Computed values

Cu2AlGaSe4 [I-4] / PBE / energy of mixing from CuAlSe2 and CuGaSe2 in the I-42d structure 1.253 meV/atom